{"formula": "Co₁₆Ru₄₇Cd", "sg": "Cm, monoclinic", "xc": "DFT (r2SCAN)", "largest site-resolved magnetic moment [μ_B]": 1.40, "magnetisation μ_0M [T]": 0.00, "magnitude of the spin polarization at the Fermi level [%]": 0.00}